First-principles data

r2SCAN gives the point defect B_N in orthorhombic Ta3N5 (space group Cmcm) (4c site, 4-fold coordinated by tantalum, average site–Ta distance 2.14 Å) a distance from the B atom to its nearest neighbour, N (charge +6) of 1.48 Å, a displacement of the B atom from the lattice site (charge +6) of 3.21 Å, a distance from the B atom to its nearest neighbour, N (charge +5) of 1.47 Å, a displacement of the B atom from the lattice site (charge +5) of 3.21 Å, a distance from the B atom to its nearest neighbour, N (charge +2) of 1.44 Å and a displacement of the B atom from the lattice site (charge +2) of 2.29 Å. HSE06 gives the point defect B_N in α-Si3N4 (site 2a, first coordination shell 3 × Si, average site–Si distance 1.73 Å) a distance from the B atom to its nearest neighbour, N (charge +1) of 1.64 Å, a displacement of the B atom from the lattice site (charge +1) of 0.73 Å, a distance from the B atom to its nearest neighbour, N (charge 0) of 1.72 Å, a displacement of the B atom from the lattice site (charge 0) of 0.63 Å, a distance from the B atom to its nearest neighbour, Si (charge -1) of 1.84 Å and a displacement of the B atom from the lattice site (charge -1) of 0.04 Å. r2SCAN predicts that interstitial B in YAl3N4 (space group Cm) (an ordered alloy) has a distance from the B atom to its nearest neighbour, N (charge +1) of 1.30 Å, a distance from the B atom to its nearest neighbour, N (charge 0) of 1.37 Å, a distance from the B atom to its nearest neighbour, N (charge -1) of 1.43 Å and a distance from the B atom to its nearest neighbour, N (charge -2) of 1.44 Å. HSE06 gives the point defect B_In in wurtzite InN (remark: this charge state isn't settled) a distance from the B atom to its nearest neighbour, N (charge +4) of 1.46 Å, a displacement of the B atom from the lattice site (charge +4) of 0.70 Å, a distance from the B atom to its nearest neighbour, N (charge +1) of 1.53 Å and a displacement of the B atom from the lattice site (charge +1) of 0.62 Å. r2SCAN predicts that B on Al's site in ScAl7N8 (space group Cm) (an ordered alloy, on the 4b site with 4 N neighbours at a mean 1.89 Å) has a distance from the B atom to its nearest neighbour, N (charge -1) of 1.53 Å and a displacement of the B atom from the lattice site (charge -1) of 0.76 Å. HSE06 gives the point defect B_N in monoclinic GaAl7N8 (space group Cm) (ordered alloy, Wyckoff 4b, NN: 3 Al + 1 Ga, d_avg = 1.90 Å) (remark: this charge state isn't settled) a distance from the B atom to its nearest neighbour, N (charge +4) of 1.49 Å, a displacement of the B atom from the lattice site (charge +4) of 2.49 Å, a distance from the B atom to its nearest neighbour, N (charge +2) of 1.53 Å, a displacement of the B atom from the lattice site (charge +2) of 1.91 Å, a distance from the B atom to its nearest neighbour, Ga (charge +1) of 2.09 Å and a displacement of the B atom from the lattice site (charge +1) of 0.04 Å.